Task: estimate the DFT (r2SCAN) result for cubic ErAg₂In (Fm3̄m).
Answer: single-crystal elastic constant C11 105 GPa, single-crystal elastic constant C12 82.2 GPa and single-crystal elastic constant C44 50.6 GPa

Q: What does DFT (r2SCAN) give for Co3Zn2Ge2 (R-3m)?
A: The single-crystal elastic constant C11 is 283 GPa, the single-crystal elastic constant C12 is 131 GPa, the single-crystal elastic constant C13 is 80.2 GPa, the single-crystal elastic constant C33 is 234 GPa, the single-crystal elastic constant C44 is 60.0 GPa and the single-crystal elastic constant C14 is 7.5 GPa.